Calculated properties

With optB88-vdW, we obtain for the (10-10) ZnO surface (d_slab = 11.4 Å) a surface energy of 1.32 J/m². With r²SCAN+rVV10, we obtain for a 2D sheet of GeSb2Te4 in R3m, rhombohedral (2L) (remark: doubtful) an ionization energy of 4.21 eV. With DFT-PBEsol, we obtain for the neutral point defect Va(F) in Cs2LiGaF6 in P-3m1, trigonal (30-atom simulation cell, with respect to the elemental phases) a formation energy of 5.52 eV. Calculations on the point defect Ge(Si) (next to 4 Hf and 4 Si) in HfSi2 in C2/c, monoclinic (substitution level 1/20) with DFT-r2SCAN yield a substitution energy of 0.14 eV. Calculations on the (1 0 0) ordered ZnS0.4Se0.4Te0.2 surface in I-4m2, tetragonal (d_slab = 6.1 Å) with PBE+D3(BJ) yield an electron affinity of 3.75 eV. Calculations on the point defect Ga(Pb) in 2H-PbI2 (-0.75% biaxial strain in the (0001) plane, 1/9 doping) with PBE+D3(BJ) yield a substitution energy of 1.18 eV. Calculations on the (1 0 0) MgSc2Ga2 surface in P4/mbm, tetragonal (d_slab = 3.6 Å) with DFT-r2SCAN yield a work function of 3.53 eV. With HSE06@PBE, we obtain for the (11-20) beta-KBiS2 surface (d_slab = 8.3 Å) an electron affinity of 2.25 eV. With SCAN, we obtain for SnCSi6 in R3m, rhombohedral a density of states within about 0.4 eV of the Fermi level of 0.090 states/eV per atom. With PET-MAD-S 1.6 (machine-learned potential), we obtain for the point defect B(C) (site 1 of 2) in Zr5Al2C3 in R-3m, rhombohedral (substitution level 1/9) a substitution energy of 1.39 eV. With HSE06+D3(BJ), we obtain for perovskite CaRuO3 a largest spin moment on one atom of 1.175 μB. Calculations on YScB4 in Pmmm, orthorhombic with TPSS yield a theoretical band gap of 0.00 eV.